Formula, Symmetry, System, Functional, Result
β-gallium oxide(001) surface, -, t_film = 5.7 Å, DFT (PBE), ionisation energy 6.78 eV
MgHgZnTe3(11-20) surface, P3m1, t_film = 9.0 Å, DFT (PBE), conduction band minimum below the vacuum level 3.48 eV